crystal; symmetry; system; functional; calculated smallest direct gap [eV]; experiment
F₂NiO₂; P1̄, triclinic; -; HSE06; 2.212; -
ordered MgS₀.₅Te₀.₅; R3m, rhombohedral; shear strain of +3% between the [11̄00] and [0001] directions; HISS+SOC; 2.371; -
CdO₃Sr₂; I4/mmm, tetragonal; at p = 16 GPa; PBEsol; 2.239; -
HfS₂; R3̄m, rhombohedral; -; N12-SX; 3.065; -
MoN₂; P6₃/mmc, hexagonal; at p = 10 GPa; HSE06; 1.704; -
BeCd3S2Se2; R3m; +1% biaxial strain in the (10-10) plane, other dimensions held; GW (G₀W₀@r2SCAN); 1.835; -
GeSi₂; I4₁/amd, tetragonal; under biaxial strain of +0.8% in the (001) plane; HSEsol; 0.858; -
rock salt PbS; -; -; r2SCAN+rVV10; 0.586; smallest direct gap 0.41 eV (rocksalt, 300 K)